DFT results

gas-phase negative ion formation via e⁻ + ZnHBr → ZnBr⁻ + H | B2GP-PLYP-D3(BJ)//ωB97X-D3(BJ) (remark: not checked against measurements) | 0 K thermochemical threshold energy 1.04 eV
the gas-phase ion-pair formation e⁻ + MoCl5(AsH3) → MoCl4(AsH3)⁺ + Cl⁻ + e⁻ | PBE0-D3(BJ)//ωB97X-D3(BJ) (remark: not checked against measurements) | 0 K thermochemical threshold energy 6.66 eV